* CF4 adsorbed on bare β-Si3N4(0001), coverage 0.67 per nm², intact: RPBE-D3//r²SCAN+rVV10 (remark: not checked against measurements; the surface is metastable, as it has a lower form; at best metastable, as a reacted form is lower in r2SCAN+rVV10) adsorbate binding energy E_b (more negative = stronger binding) -0.06 eV
* Mo(CO)6 adsorbed on hydroxylated β-Ga2O3(010), with 5.8 terminal OH and 5.8 bridging OH per nm², coverage 0.73 per nm², intact: rev-vdW-DF2//r²SCAN+rVV10 (remark: not checked against measurements) adsorbate binding energy E_b (more negative = stronger binding) -0.52 eV
* SiMe4 adsorbed on bare GaAs(110), non-dissociative adsorption, θ = 0.74 nm⁻²: r²SCAN+rVV10 (remark: this method missed its lab check) adsorbate binding energy E_b (more negative = stronger binding) -0.47 eV
* IrF3(ads) on Ir(100): optB88-vdW//rev-vdW-DF2 (remark: the same calculation in rev-vdW-DF2 missed its lab check) adsorption energy ΔE_ads (exothermic negative) -4.47 eV, formation energy E_f with respect to solid iridium and gaseous HF and H2 0.76 eV
* Hacac on Rh(100), Hacac: acetylacetone (enol): RPBE//rev-vdW-DF2 (remark: the same calculation in rev-vdW-DF2 missed its lab check) adsorption energy ΔE_ads (exothermic negative) -0.25 eV, formation energy relative to CH4(g), H2O(g) and H2(g) 5.87 eV
* EtOH adsorbed on bare 4H-SiC(11-20), non-dissociative adsorption, θ = 0.93 nm⁻²: HSE06-D3//r²SCAN+rVV10 (remark: the same calculation in r2SCAN+rVV10 missed its lab check; at best metastable, as a reacted form is lower in r2SCAN+rVV10) adsorbate binding energy E_b (more negative = stronger binding) -1.86 eV
* CF4 adsorbed on Cl-terminated Si(111), with one Cl on each top Si atom, non-dissociative adsorption, θ = 0.87 nm⁻²: r²SCAN+rVV10 (remark: not checked against measurements) adsorbate binding energy E_b (more negative = stronger binding) -0.16 eV
* adsorbed Ni(CH2CHCH2)2 on the Si-terminated (111) surface of NiSi2 at a preadsorbed Si coverage of 15.6 atoms nm⁻², periodic surface cell of 1.15 square nanometres: rev-vdW-DF2 (remark: this method missed its lab check on clean surfaces) adsorption energy ΔE_ads (exothermic negative) -1.97 eV, adsorption energy difference from the bare surface (positive if weaker) 0.92 eV